| compound | method | remark | activation barrier from the adsorbed reactant [eV] |
|---|---|---|---|
| the reaction CH2CHCC* → CHCHCC* + H* on Mo(111) | optB88-vdW//rev-vdW-DF2 | the same calculation in rev-vdW-DF2 missed its lab check | 0.66 |
| the reaction CH2C(C)C(C)CH2O* → CH2C(C)C(C)CH2* + O* on Ru(0001) | optB88-vdW//rev-vdW-DF2 | the same calculation in rev-vdW-DF2 missed its lab check | 0.44 |